Simulation summary

crystal  symmetry  case  method  normal displacement across the fault (positive for expansion) [Å]
SiC  F4̄3m  intrinsic stacking fault (ISF) on (111), p = 10×10²⁰ cm⁻³  DFT-r2SCAN  0.018